First-principles data

With ωB97M-V//ωB97X-D3(BJ), we obtain for the reaction SrCl(g) + e⁻ → Sr⁺(g) + Cl⁻(g) + e⁻ (remark: not checked against measurements) a thermodynamic threshold (T = 0 K) of 6.33 eV.